r²SCAN+U run on rhodochrosite (manganous carbonate) finished: Mn 3d orbital occupancy per atom = 5.2, occupied Mn 3d band center relative to the valence band maximum = -2.08 eV, C 2p orbital occupancy per atom = 1.4, occupied C 2p band center relative to the valence band maximum = -7.17 eV, O 2p orbital occupancy per atom = 4.9, occupied O 2p band center relative to the valence band maximum = -4.37 eV
r²SCAN+rVV10 run on As3GaSr3 (Pnma, No. 62) finished: energy above the convex hull = 0.0 meV atom⁻¹, E_coh = 3.81 eV per atom, mass per unit volume = 4.66 g/cm3 [experiment: As3GaSr3 (orthorhombic): density = 4.63 g/cm³ (200 K, X-ray density)]
r2SCAN meta-GGA run on CrNPtTi2 (P4/mmm, No. 123) finished: calculated bandgap = 0.00 eV
r2SCAN meta-GGA run on CaO12Sr4Ta3 (Im-3m, No. 229) finished: plasma energy ħω_p = 2.26 eV, √⟨v_F²⟩ = 3.23 ×10⁵ m/s, product of electrical resistivity ρ and carrier mean free path λ = 32.6 ×10⁻¹⁶ Ω m²
r2SCAN meta-GGA run on La3Si (Pnma) finished: ΔEf = -0.45 eV per atom
r2SCAN meta-GGA run on SbTi8 (I4/mmm, No. 139) finished: ΔEf = -0.15 eV per atom
r²SCAN+rVV10 run on Ba3As2 (P-3m1) finished: atomic volume = 37.5 Å³/atom
r2SCAN meta-GGA run on GaPd2Y6 (Immm, No. 71) finished: bulk resistivity times mean free path along the axis where the product is largest = 50.9 ×10⁻¹⁶ Ω m²
r2SCAN meta-GGA run on LiAuSe (Fddd) finished: electron mass parallel to the a-axis = 0.22 m_0, electron effective mass along [001] = 0.23 m_0, electron m* (∥ b) = 0.45 m_0
r2SCAN meta-GGA run on Er3Ru4Si12 (Cmce, No. 64) finished: N(EF) = 0.19 per eV per atom
r2SCAN meta-GGA run on FeIrPtV (Pmmm, No. 47) finished: plasma energy ħω_p = 4.45 eV, √⟨v_F²⟩ = 4.62 ×10⁵ m/s, product of electrical resistivity ρ and carrier mean free path λ = 12.8 ×10⁻¹⁶ Ω m², minimum plasma frequency = 3.93 eV, maximum plasma energy ħω_p = 4.76 eV, ρλ along the most favorable axis = 11.1 ×10⁻¹⁶ Ω m²
r2SCAN meta-GGA run on In2SbTi8 (C2/m, No. 12) finished: Ti 3d orbital occupancy per atom = 2.9, centroid of the occupied Ti 3d PDOS (EF = 0) = -1.30 eV, In 5s orbital occupancy per atom = 1.2, centroid of the occupied In 5s PDOS (EF = 0) = -6.24 eV, In 5p orbital occupancy per atom = 2.6, centroid of the occupied In 5p PDOS (EF = 0) = -2.68 eV
r2SCAN meta-GGA run on KCaCuF6 (Imma) finished: electron DOS mass mde = 12 m_0, NC (300 K) = 1e+21 per cm³, separation between the lowest conduction band and the next one of the same spin = 0.63 eV, hole mass = 4.9 m_0, mh* (DOS) = 9.9 m_0, effective valence band density of states (300 K) = 7.8e+20 per cm³
r2SCAN meta-GGA run on B2Mn3 (P4/mbm, No. 127) finished: bulk resistivity times mean free path along the axis where the product is largest = 13.2 ×10⁻¹⁶ Ω m², spin polarization of the current = 10 %
r2SCAN meta-GGA run on Au4BiSn3Sr2 (P-4m2, No. 115) finished: absorption cross section per unit volume of a small sphere in water from 400 to 700 nm = 20 μm²/μm³, absorption cross section per unit volume of a small sphere in water from 700 to 1350 nm = 6.7 μm²/μm³
r²SCAN+rVV10 run on AlC4N2H4Br3 (C2/c, No. 15) finished: electron mass 5° off the a-axis = 3.4 m_0, electron m* (∥ b) = 4.0 m_0, me* at 5° from the ab-plane normal = 30 m_0
HSE06 hybrid DFT run on As2Ba2MnO8 (P-1, No. 2) finished: largest unsigned sphere-projected magnetic moment among manganese sites = 4.18 Bohr magnetons
r2SCAN meta-GGA run on Mg2Ge (P-62m) finished: average Bader volume of Mg = 7.2 Å3, average Bader volume of Ge = 45.3 Å3
r²SCAN+rVV10 run on Cs2Pd3S4 (P63/mmc, No. 194) finished: in-plane (ab) hole effective mass = 7.8 m_0, mh* (∥ c) = 41 m_0
r²SCAN+U run on V4O5F7 (P1) finished: energy above the convex hull = 25 meV atom⁻¹, mass per unit volume = 3.52 g/cm3
r2SCAN meta-GGA run on CdInLiO3 (P21/m, No. 11) finished: O 2p orbital occupancy per atom = 5.1, occupied O 2p band center relative to the valence band maximum = -1.93 eV
r2SCAN meta-GGA run on chalcopyrite-type LiN2P finished: dE_g/dP = -8.3 meV/GPa, calculated change in band gap per unit volumetric strain = 1.21 eV, calculated volume deformation potential of the minimum direct band gap = 2.50 eV, bulk modulus = 145 GPa
r2SCAN meta-GGA run on KLaNaO5Ta (P4/nmm, No. 129) finished: elastic modulus c11 = 177 GPa, elastic modulus c12 = 39.6 GPa, elastic modulus c13 = 45.8 GPa, elastic modulus c33 = 113 GPa, elastic modulus c44 = 31.3 GPa, elastic modulus c66 = 29.1 GPa
r²SCAN with spin–orbit coupling run on Na3NpO4(OH)2·6H2O (C2/c, No. 15) finished: valence-band spin-splitting energy = 0.00 meV, α (VB spin splitting) = 0.00 eV Å, spin-orbit-induced spin splitting in the conduction band = 0.00 meV, conduction band spin splitting parameter αc = 0.00 eV Å
r²SCAN+rVV10 run on Ag2CdCl9Cs3 (P-3m1, No. 164) finished: unscreened plasma energy of the conduction electrons = 1.65 eV, lowest bare plasma energy over all polarisations = 1.41 eV, position of the lowest plasmon resonance = 1.76 eV, width of the transparent region above the plasmon frequency = 3.47 eV, solar absorptance of an opaque sample = 70 %, daylight transmittance of a 10 nm film = 93 %
r2SCAN meta-GGA run on AuIn3Mg3Pd2 (P-62m, No. 189) finished: average Bader volume of Mg = 6.1 Å3, average Bader volume of Pd = 24.4 Å3, average Bader volume of Au = 31.6 Å3, average Bader volume of In = 23.1 Å3
r2SCAN meta-GGA run on C4I2K2N4Pt (P21/c, No. 14) finished: ΔEf = -0.24 eV per atom
r2SCAN meta-GGA run on CsO6OsPt (Imma, No. 74) finished: magnetic moment per atom = 0.06 μB/atom
r2SCAN meta-GGA run on Ir3NiY4 (Pmmm, No. 47) finished: absorption cross section per unit volume of a small sphere in water from 400 to 700 nm = 23 μm²/μm³, absorption cross section per unit volume of a small sphere in water from 700 to 1350 nm = 5.2 μm²/μm³
r2SCAN meta-GGA run on Co2La (P6/mmm, No. 191) finished: ΔEf = 0.01 eV per atom
r²SCAN+rVV10 run on FrTe2Y (R-3m, No. 166) finished: dE_g/dP = -89.2 meV/GPa, calculated change in band gap per unit volumetric strain = 2.75 eV, calculated volume deformation potential of the minimum direct band gap = 0.80 eV, bulk modulus = 30.8 GPa
r²SCAN+rVV10 run on C32H22O2 (P-1) finished: energy above the convex hull = 201 meV atom⁻¹, E_coh = 5.44 eV per atom, mass per unit volume = 1.44 g/cm3